[DFT (r2SCAN)] Ca2InTaO6 (P21/c), at 600 K: median free path (heat carriers) = 16 nm, median speed (heat carriers) = 3.2 km/s, median lifetime (heat carriers) = 4.1 ps
[r²SCAN+U] BiMn₃(BO₃)₄ (No. 5), calculated at 600 K: median speed (heat carriers along the worst direction) = 1.8 km/s, median lifetime (heat carriers along the worst direction) = 4.3 ps